r²SCAN gives Ta2Ni5 (space group Ibam) a density of 12.49 g/cm³, an energy above competing phases of 85 meV/atom, a cohesive energy of 5.85 eV/atom and a states at Fermi level of 0.95 per eV per atom.

r²SCAN predicts that rhombohedral Mg3Rh2Cd3 (space group R3m) has a density of 7.39 g/cm³, an energy above competing phases of 65 meV/atom, a cohesive energy of 2.66 eV/atom and a states at Fermi level of 0.44 per eV per atom.